Calculated properties

| Compound | Space group | Functional | Remark | Excess enthalpy over a mechanical mixture of I4/mmm TiAu₃ and I4/mmm TiAg₃ [meV per atom] |
|---|---|---|---|---|
| orthorhombic Au₅AgTi₂ | Cmmm | HSE06 | doubtful: the cell and its end members may not have kept one structure | -24.60 |